Calculated properties

AgIr3 [Pm-3m] | vdW-DF-cx (remark: doubtful: it includes the strain energy of another functional's geometry) | mixing enthalpy (reference states: Ir and Ag, both in space group Fm-3m): 495.4 meV/atom